Computed values

We ran HSE06 on the Sc-Pd-Au-Zn compound ScPdAuZn [F-43m, No. 216] and found that its computed band gap is 0.00 eV.
We ran r²SCAN on the (11-20) surface plane of Sr-Ni-Al compound SrNiAl<sub>2</sub> [R-3m, No. 166] (12.5 Å thin film) and found that its computed band gap is 0.00 eV.
We ran WC on Na<sub>2</sub>MgCl<sub>2</sub>Br<sub>2</sub> [Cmmm, No. 65] and found that its computed band gap is 4.79 eV.
When the (110) surface plane of Ti-In-Al compound Ti<sub>3</sub>InAl<sub>2</sub> [P4/mmm, No. 123] (8.1 Å thin film) is calculated with vdW-DF3-opt1, the computed band gap is 0.00 eV.
We ran HSE06 on the (11-20) surface plane of titanium vanadium molybdenum nitride (TiVMo<sub>2</sub>N<sub>4</sub>) [P3m1, No. 156] (5.6 Å thin film) and found that its computed band gap is 0.00 eV.
We ran HSE06 on the (100) surface plane of Rh-Al compound RhAl<sub>8</sub> [I4/mmm, No. 139] (4.2 Å thin film) and found that its computed band gap is 0.00 eV.
When CaNiCN [P4/nmm, No. 129] is calculated with HSE06, the computed band gap is 0.00 eV.
We ran HSE06 on SiC<sub>3</sub>N<sub>4</sub> [Pm, No. 6] and found that its computed band gap is 2.64 eV.
When the Nb-W-Mo compound Nb<sub>2</sub>W<sub>3</sub>Mo<sub>6</sub> [C2/m, No. 12] is calculated with LDA, the computed band gap is 0.00 eV.
We ran mBEEF on the Ti-Pd-Zn compound Ti<sub>2</sub>PdZn [I4/mmm, No. 139] and found that its computed band gap is 0.00 eV.
We ran PBEsol on the (010) surface plane of magnesium cadmium sulfide (MgCdS<sub>2</sub>) [Cm, No. 8] (6.1 Å thin film) and found that its computed band gap is 2.40 eV.
We ran HISS on calcium zinc germanide (Ca<sub>3</sub>Zn<sub>2</sub>Ge<sub>4</sub>) [C2/m, No. 12] and found that its computed band gap is 0.00 eV.
When a slab model of the (001) surface of titanium oxide (Ti<sub>5</sub>O<sub>2</sub>) (about 8 Å thick, with vanadium in place of the outermost titanium) is calculated with r²SCAN, the computed band gap is 0.00 eV.
We ran HSE06 on the (110) surface plane of Au-Cu-Bi compound Au<sub>5</sub>CuBi<sub>4</sub> [I4, No. 79] (6.1 Å thin film) and found that its computed band gap is 0.00 eV.
We ran HSE06 on a sheet of PtTeCl2 [P-1] (4 layers) and found that its computed band gap is 1.93 eV.
We ran HSE06 on the In<sub>2</sub>AsBi (110) surface [I-42d, No. 122] (4.6 Å thin film) and found that its computed band gap is 1.68 eV.
We ran HSE12 on the Sc-Pt-Sn compound ScPtSn [P6<sub>3</sub>mc, No. 186] and found that its computed band gap is 0.00 eV.
When the (100) surface plane of barium tin germanide (BaSn<sub>2</sub>Ge<sub>2</sub>) [I4/mmm, No. 139] (9.8 Å thin film) is calculated with mBEEF, the computed band gap is 0.00 eV.
We ran HSE06 on the Ti-Nb-Al compound Ti<sub>2</sub>NbAl<sub>9</sub> [Immm, No. 71] and found that its computed band gap is 0.00 eV.
We ran sX-LDA on In5Sb3S3 [Pmm2] (remark: doubtful: the gap is so narrow that the bands may be crossed or inverted) and found that its computed band gap is 0.12 eV.
When the Ca-Mg-In compound CaMgIn [Pnma, No. 62] is calculated with HSE06, the computed band gap is 0.00 eV.
We ran EV93 on the (110) surface plane of gold germanide (Au<sub>8</sub>Ge) [I4/mmm, No. 139] (18.5 Å thin film) and found that its computed band gap is 0.00 eV.
When the (110) surface of Pt3AuZn4 [P4/mmm] (6.0 Å film) is calculated with WC, the computed band gap is 0.00 eV.
We ran HSEsol on the Nb<sub>2</sub>Mo<sub>2</sub>CN<sub>3</sub> (110) surface [P2/m, No. 10] (10.2 Å thin film) and found that its computed band gap is 0.00 eV.
When the (010) surface of Sn2Ge3S2Se3 [Cm] (5.9 Å film) is calculated with PBEsol, the computed band gap is 0.51 eV.
When the (11-20) surface plane of cobalt platinum germanide (CoPtGe<sub>4</sub>) [R-3m, No. 166] (4.1 Å thin film) is calculated with HSE06, the computed band gap is 0.00 eV.
When the (100) surface of Zr2Co2Sn [Cmmm] (7.8 Å film) is calculated with r²SCAN, the computed band gap is 0.00 eV.
We ran r²SCAN on a slab model of the (10-10) surface of beryllium nitride (Be<sub>3</sub>N<sub>2</sub>) (~7 Å thick) and found that its computed band gap is 3.26 eV.
We ran HSE06 on the (100) surface plane of La-Pd-Au-Sn compound LaPdAuSn<sub>2</sub> [P4/nmm, No. 129] (4.6 Å thin film) and found that its computed band gap is 0.00 eV.
We ran PBEsol on the (100) surface plane of barium silver gallium germanide (BaAg<sub>2</sub>GaGe) [P4/nmm, No. 129] (4.5 Å thin film) and found that its computed band gap is 0.00 eV.
When Ti3CN2 [P4/nmm] is calculated with HSE06, the computed band gap is 0.00 eV.
We ran PBEsol on Pd<sub>2</sub>Co<sub>2</sub>Ni<sub>2</sub>SiGe<sub>2</sub> [Pm, No. 6] and found that its computed band gap is 0.00 eV.